Simulation summary

GaInMgSe<sub>4</sub> in I-4, No. 82 was studied in r2SCAN+rVV10 and r2SCAN, where its elastic stiffness constant C<sub>11</sub> equals 52.0 GPa, its elastic stiffness constant C<sub>12</sub> equals 30.4 GPa, its elastic stiffness constant C<sub>13</sub> equals 29.6 GPa, its elastic stiffness constant C<sub>33</sub> equals 53.0 GPa, its elastic stiffness constant C<sub>44</sub> equals 27.8 GPa and its elastic stiffness constant C<sub>66</sub> equals 29.0 GPa.

Conduction electrons in monoclinic calcium dicarbide-III was studied in r2SCAN + SOC, where its Seebeck coefficient at 600 K and a carrier concentration of 1e+18 cm⁻³ equals -582 μV/K, its Seebeck coefficient at 600 K and a carrier concentration of 1e+19 cm⁻³ equals -384 μV/K, its Seebeck coefficient at 600 K and a carrier concentration of 1e+20 cm⁻³ equals -196 μV/K and its Seebeck coefficient at 600 K and a carrier concentration of 1e+21 cm⁻³ equals -60 μV/K.